W8CoAl (Cmmm) by DFT-r2SCAN → net magnetization 0.00 μB/atom
B2 Bi1 In1 O6 (11-20) (R-3, no. 148) by DFT-r2SCAN → surface formation energy 0.77 J/m²